When an O atom (bonded to 2 Ga and 2 Zn; 2.81 Å from the defect) at an O vacancy with one H 5.5 Å away (charge +1; as H on metal; the missing O was bonded to 1 In and 2 Ga; the metals nearest to the vacant site are Ga at 1.8 Å, Ga at 2.1 Å, In at 2.3 Å, Ga at 2.8 Å and Ga at 3.3 Å) in amorphous indium gallium zinc oxide with an atomic ratio of In:Ga:Zn = 2:3:1 is calculated with HSE06 on r²SCAN geometries (remark: such values missed their lab check; a learned potential made the glass), the quadrupole coupling C_Q of ¹⁷O is 2.79 MHz.
We ran LAK on r²SCAN geometries on an O atom (bonded to 1 Ga and 2 Zn; 3.31 Å from the defect) at an O vacancy holding one H (charge +1; as H on metal; the missing O was bonded to 1 Ga and 2 Zn; nearest metals Ga at 1.8 Å, Zn at 1.9 Å, Zn at 2.6 Å, Zn at 3.4 Å and Ga at 3.4 Å) in amorphous ternary oxide containing gallium and zinc in a mole ratio of 1 to 2 (remark: such values missed their lab check; a learned potential made the glass) and found that its quadrupole coupling C_Q of ¹⁷O is 4.47 MHz.
We ran LAK on r²SCAN geometries on an O atom (bonded to 2 Ga and 1 Zn; 3.94 Å from the defect) at an O vacancy (charge +2; the missing O was bonded to 2 Ga and 2 Zn; nearest metals Ga at 2.2 Å, Zn at 2.4 Å, Zn at 2.5 Å, Ga at 2.6 Å and Ga at 3.2 Å) in amorphous ternary oxide containing gallium and zinc in a mole ratio of 1 to 1 (remark: such values missed their lab check; a learned potential made the glass) and found that its quadrupole coupling C_Q of ¹⁷O is 4.77 MHz.
When an O atom (bonded to 3 In; 2.86 Å from the defect) at interstitial H (charge -1; as H on metal; nearest metals In at 1.8 Å, In at 2.0 Å, In at 3.1 Å, In at 3.2 Å and In at 3.2 Å) in In2O3 in the amorphous state is calculated with HSE06 on r²SCAN geometries (remark: such values missed their lab check; a learned potential made the glass; usually not the lowest form at this charge), the quadrupole coupling C_Q of ¹⁷O is 5.84 MHz.
When an O atom (bonded to 3 In; 3.18 Å from the defect) at interstitial H (charge +1; as a hydroxyl; nearest metals In at 2.6 Å, In at 2.8 Å, In at 2.9 Å, In at 2.9 Å and In at 3.1 Å) in amorphous ternary oxide containing indium and zinc in a mole ratio of 5 to 1 is calculated with r2SCAN (remark: such values missed their lab check; a learned potential made the glass), the quadrupole coupling C_Q of ¹⁷O is 4.95 MHz and the field-gradient asymmetry η is 0.50.
We ran r2SCAN on an O atom (bonded to 2 In and 1 Ga; 3.24 Å from the defect) at two interstitial H from a split H2 (charge 0; as one H on metal and a hydroxyl; the metals nearest to either H are In at 1.8 Å, Ga at 2.6 Å, In at 2.7 Å, In at 2.7 Å and In at 2.8 Å) in amorphous ternary oxide containing indium and gallium in a mole ratio of 2 to 1 (remark: such values missed their lab check; a learned potential made the glass) and found that its quadrupole coupling C_Q of ¹⁷O is 4.25 MHz and its field-gradient asymmetry η is 0.79.
We ran HSE06 on r²SCAN geometries on an O atom (bonded to 3 Ga; 2.00 Å from the defect) at an O vacancy (charge +2; the missing O was bonded to 3 Ga; nearest metals Ga at 2.2 Å, Ga at 2.4 Å, Ga at 2.5 Å, Ga at 2.5 Å and Ga at 2.8 Å) in amorphous ternary oxide containing gallium and zinc in a mole ratio of 5 to 1 (remark: such values missed their lab check; a learned potential made the glass; includes a lasting rearrangement of the glass) and found that its quadrupole coupling C_Q of ¹⁷O is 5.84 MHz.
When an O atom (bonded to 1 In, 1 Ga and 2 Zn at 1.94 to 2.20 Å) in amorphous indium gallium zinc oxide with an atomic ratio of In:Ga:Zn = 1:3:6 (pristine, quenched model 7) is calculated with HSE06 on r²SCAN geometries (remark: such values missed their lab check; a learned potential made the glass), the quadrupole coupling C_Q of ¹⁷O is 2.68 MHz.
When an O atom (bonded to 1 In, 1 Ga and 1 Zn; 3.02 Å from the defect) at an O vacancy holding one H (charge -1; as H on metal; the missing O was bonded to 1 In, 1 Ga and 1 Zn; nearest metals Zn at 1.7 Å, In at 2.0 Å, Ga at 2.6 Å, Ga at 3.4 Å and Ga at 3.6 Å) in amorphous InGaZnO4 (cooled at 3 K/ps) is calculated with r2SCAN (remark: such values missed their lab check; a learned potential made the glass; metals trap two of the electrons, and in HSE06 such forms are almost never as stable as charge +1), the quadrupole coupling C_Q of ¹⁷O is 5.36 MHz and the field-gradient asymmetry η is 0.76.
We ran HSE06 on r²SCAN geometries on an O atom (bonded to 2 In and 1 Ga; 3.31 Å from the defect) at two interstitial H from a split H2 (charge 0; as one H on metal and a hydroxyl; the metals nearest to either H are In at 1.8 Å, Ga at 2.3 Å, In at 2.7 Å, In at 2.7 Å and In at 2.8 Å) in amorphous In-Ga oxide (In:Ga = 1:1) (remark: such values missed their lab check; a learned potential made the glass) and found that its quadrupole coupling C_Q of ¹⁷O is 7.47 MHz.
When an O atom (bonded to 3 Ga; 2.98 Å from the defect) at an O vacancy holding one H (charge +1; as H on metal; the missing O was bonded to 3 Ga; nearest metals Ga at 1.8 Å, Ga at 2.0 Å, Ga at 2.1 Å, Ga at 3.1 Å and Ga at 3.6 Å) in amorphous ternary oxide containing indium and gallium in a mole ratio of 1 to 5 is calculated with HSE06 on r²SCAN geometries (remark: such values missed their lab check; a learned potential made the glass), the quadrupole coupling C_Q of ¹⁷O is 5.59 MHz.
When an O atom (bonded to 2 Ga and 1 Zn; 3.91 Å from the defect) at interstitial H (charge +1; as a hydroxyl; nearest metals Ga at 2.4 Å, Ga at 2.4 Å, Ga at 2.7 Å, In at 3.1 Å and Ga at 3.1 Å) in amorphous indium gallium zinc oxide with an atomic ratio of In:Ga:Zn = 1:4:1 is calculated with LAK on r²SCAN geometries (remark: such values missed their lab check; a learned potential made the glass), the quadrupole coupling C_Q of ¹⁷O is -4.63 MHz.
We ran HSE06 on r²SCAN geometries on an O atom (bonded to 2 In and 2 Zn; 3.54 Å from the defect) at interstitial H (charge +1; as a hydroxyl; nearest metals Zn at 2.4 Å, Ga at 2.4 Å, In at 2.4 Å, In at 2.5 Å and Zn at 2.6 Å) in amorphous In-Ga-Zn oxide (In:Ga:Zn = 5:1:3) (remark: such values missed their lab check; a learned potential made the glass) and found that its quadrupole coupling C_Q of ¹⁷O is -2.07 MHz.
When an O atom (bonded to 2 In and 1 Ga; to 1 In and 2 Ga without the defect; 2.45 Å from the defect) at interstitial H (charge -1; as a hydroxyl; nearest metals Ga at 2.3 Å, Ga at 2.4 Å, Ga at 2.6 Å, Ga at 3.0 Å and In at 3.3 Å) in amorphous In-Ga oxide (In:Ga = 1:2) is calculated with LAK on r²SCAN geometries (remark: such values missed their lab check; a learned potential made the glass; metals trap two of the electrons, and in HSE06 such forms are almost never as stable as charge +1), the quadrupole coupling C_Q of ¹⁷O is -4.88 MHz.
When an O atom (bonded to 3 In at 2.09 to 2.11 Å) in amorphous indium gallium zinc oxide with an atomic ratio of In:Ga:Zn = 4:1:1 (pristine, quenched model 5) is calculated with r2SCAN (remark: such values missed their lab check; a learned potential made the glass), the quadrupole coupling C_Q of ¹⁷O is 4.55 MHz and the field-gradient asymmetry η is 0.18.
When an O atom (bonded to 2 In and 1 Ga at 1.81 to 2.14 Å) in amorphous ternary oxide containing indium and gallium in a mole ratio of 3 to 1 (pristine, quenched model 7) is calculated with HSE06 on r²SCAN geometries (remark: such values missed their lab check; a learned potential made the glass), the quadrupole coupling C_Q of ¹⁷O is 4.79 MHz.
We ran HSE06 on r²SCAN geometries on an O atom (bonded to 1 In and 3 Zn at 1.88 to 2.18 Å) in amorphous indium gallium zinc oxide with an atomic ratio of In:Ga:Zn = 5:1:6 (pristine, quenched model 5) (remark: such values missed their lab check; a learned potential made the glass) and found that its quadrupole coupling C_Q of ¹⁷O is 1.53 MHz.
When an O atom (bonded to 4 In at 2.08 to 2.40 Å) in amorphous In-Zn oxide (In:Zn = 2:1) (defect-free, quenched sample 3) is calculated with r2SCAN (remark: such values missed their lab check; a learned potential made the glass), the quadrupole coupling C_Q of ¹⁷O is 2.11 MHz and the field-gradient asymmetry η is 0.52.
When an O atom (bonded to 1 In, 1 Ga and 2 Zn; 3.34 Å from the defect) at an O vacancy with one H 4.8 Å away (charge -1; as H on metal; the missing O was bonded to 1 In and 2 Zn; the metals nearest to the vacant site are In at 1.4 Å, Zn at 2.0 Å, Zn at 2.5 Å, Zn at 3.1 Å and Zn at 3.3 Å) in amorphous indium gallium zinc oxide with an atomic ratio of In:Ga:Zn = 1:1:2 is calculated with HSE06 on r²SCAN geometries (remark: such values missed their lab check; a learned potential made the glass; metals trap two of the electrons, and in HSE06 such forms are almost never as stable as charge +1), the quadrupole coupling C_Q of ¹⁷O is -3.82 MHz.
We ran r2SCAN on an O atom (bonded to 2 In and 1 Ga; 3.54 Å from the defect) at interstitial H (charge +1; as a hydroxyl; nearest metals Ga at 2.5 Å, In at 2.6 Å, In at 2.8 Å, In at 3.1 Å and In at 3.3 Å) in amorphous In-Ga-Zn oxide (In:Ga:Zn = 3:2:1) (remark: such values missed their lab check; a learned potential made the glass) and found that its quadrupole coupling C_Q of ¹⁷O is 4.54 MHz and its field-gradient asymmetry η is 0.31.
When an O atom (bonded to 1 Ga and 2 Zn; 3.50 Å from the defect) at an O vacancy (charge +2; the missing O was bonded to 2 Ga and 1 Zn; nearest metals Ga at 2.1 Å, Zn at 2.6 Å, Zn at 3.0 Å, Ga at 3.3 Å and Zn at 3.4 Å) in amorphous ternary oxide containing gallium and zinc in a mole ratio of 1 to 5 is calculated with r2SCAN (remark: such values missed their lab check; a learned potential made the glass), the quadrupole coupling C_Q of ¹⁷O is 5.48 MHz and the field-gradient asymmetry η is 0.32.
When an O atom (bonded to 4 Zn; 3.07 Å from the defect) at an O vacancy holding two H (charge 0; as two H on metals; the missing O was bonded to 4 Zn; nearest metals Zn at 1.7 Å, Zn at 2.0 Å, Zn at 2.5 Å, Zn at 3.1 Å and Zn at 3.4 Å) in amorphous ternary oxide containing indium and zinc in a mole ratio of 1 to 3 is calculated with HSE06 on r²SCAN geometries (remark: such values missed their lab check; a learned potential made the glass; includes a lasting rearrangement of the glass), the quadrupole coupling C_Q of ¹⁷O is 1.53 MHz.
We ran LAK on r²SCAN geometries on an O atom (bonded to 3 Ga; 2.63 Å from the defect) at an O vacancy holding one H (charge +1; as H on metal; the missing O was bonded to 3 Ga; nearest metals Ga at 1.6 Å, Ga at 2.8 Å, Ga at 3.0 Å, Ga at 3.1 Å and Ga at 3.3 Å) in Ga2O3 in the amorphous state (remark: such values missed their lab check; a learned potential made the glass) and found that its quadrupole coupling C_Q of ¹⁷O is 5.06 MHz.
When an O atom (bonded to 1 In and 2 Ga; to 2 In and 2 Ga without the defect; 3.63 Å from the defect) at an O vacancy (charge 0; the missing O was bonded to 4 In; nearest metals In at 1.8 Å, In at 1.9 Å, In at 2.3 Å, In at 2.8 Å and Zn at 3.8 Å) in amorphous indium gallium zinc oxide with an atomic ratio of In:Ga:Zn = 3:1:1 is calculated with r2SCAN (remark: such values missed their lab check; a learned potential made the glass; the structure isn't a minimum in HSE06; includes a lasting rearrangement of the glass; the sign means little, as η is near 1), the quadrupole coupling C_Q of ¹⁷O is -3.64 MHz and the field-gradient asymmetry η is 0.98.